Simulation summary

RbCoO2 (P42/m) was studied in r2SCAN+U, where its largest atomic magnetic moment equals 2.75 μB, its J_s equals 0.13 T and its E(lowest non-FM order) − E(FM) equals -223 meV per magnetic atom.
Within DFT (r2SCAN), LiLaSiS4 (I-4) is found to have an enthalpy of formation of -1.60 eV/atom.
Within DFT (r2SCAN), raspite (PbWO4) (P21/c) is found to have a ρ of 8.31 g/cm3, an E_hull (compound itself excluded from the hull) of -62 meV atom⁻¹ and a cohesive energy of 5.77 eV/atom. When it is measured, the density is 8.465 g/cm³ (raspite).
Within r2SCAN+U, CaMn2F10 (C2) is found to have a ρ of 3.01 g/cm3.